First-principles data

At the HSE06 level, Si at an interstitial site (Siᵢ) in cubic Al₃InAs₄ (P4̄3m) (ordered alloy) (remark: the guest may have taken a host atom's site) shows a minimum Si–As interatomic distance in charge state +4 of 2.37 Å.